Calculated properties

r2SCAN predicts that the neutral point defect V_{Pb} in K2CdPbO4 [P2/m] (simulation box of 32 atoms) has a net spin magnetisation per cell of 4 Bohr magnetons and a maximum site-projected spin moment of 0.672 Bohr magnetons.
MVS gives a neutral In vacancy (site 1 of 2) in In2GaAl3Sb6 [P3m1] (36-atom cell) (remark: doubtful: the moment doesn't fit the electron count, so bands are partly filled on this k-mesh) a theoretical widest DOS gap near the Fermi level EF of 0.538 eV and a theoretical HOMO-LUMO energy gap ΔEHL of 0.000 eV.
r2SCAN+SOC predicts that Ta2NbN3 [P63/mmc] has an electronic density of states near the Fermi level (within about 0.4 eV) of 0.253 states/eV per atom.
r2SCAN+D3(BJ)-ATM predicts that LaAsS [Pnma] has a theoretical HOMO-LUMO energy gap ΔEHL of 0.018 eV.
HSEsol predicts that the (010) surface of Ti2Nb3N5 [C2/m] (4.3 Å film) (remark: doubtful) has an electronic density of states near the Fermi level (within about 0.2 eV) of 0.381 states/eV per atom.
PBEsol predicts that the neutral point defect V_{Rb} in ordered Cs1.5Rb0.5HgSn [Pm] (simulation box of 32 atoms) (remark: doubtful: the moment doesn't fit the electron count, so bands are partly filled on this k-mesh) has a net spin magnetisation per cell of 0.747 Bohr magnetons and a maximum site-projected spin moment of 0.040 Bohr magnetons.
r2SCAN predicts that the point defect Cl_{S} (site 3 of 3) in Hg5ZnS3Se3 [P3m1] (site fraction 1/9) (remark: doubtful) has a substitution energy of -0.23 eV.
MACE-MPA-0 (machine-learned potential) gives a neutral Ag vacancy (next to 2 Ag, 6 Ca and 1 Sr) in SrCaAg2 [Pmma] (32-atom cell, from the pure elements) a ΔEf of 0.83 eV.
HSE06 predicts that Ga substituting for Ge in Cu2CoGeS4 [I-42m] (1 in 4) (remark: not the ground state; doubtful: it includes the strain energy of another functional's geometry) has a substitution energy of -0.24 eV.
PET-OMAD-S (machine-learned potential) predicts that CaTiN2 [Pmmn] has a formation energy of -1.56 eV per atom.
PBEsol predicts that the (001) surface of cotunnite PbCl2 [Pnma] (14.9 Å film) has a surface formation energy of 0.32 J/m².
HSE06 predicts that CaAg2Ga2 [I4/mmm] has an electronic density of states near the Fermi level (within about 0.4 eV) of 0.423 states/eV per atom.
PBEsol gives CoNi2Ga3(1 0 1) surface [P4/mmm] (t_film = 10.7 Å) a surface formation energy of 1.91 J/m².
r2SCAN predicts that the neutral point defect Pd_{i} in Pd5HgSe [P4/mmm] (simulation box of 28 atoms) has an electronic density of states near the Fermi level (within about 0.4 eV) of 0.467 states/eV per atom.
SOGGA gives chalcopyrite zinc germanium nitride(1 1 0) surface (t_film = 6.4 Å) (remark: doubtful: it includes the strain energy of another functional's geometry) a surface formation energy of 1.88 J/m².
PBEsol gives ordered In0.25Al0.75P0.5Sb0.5(11-20) surface [P3m1] (t_film = 4.2 Å) a surface formation energy of 0.52 J/m².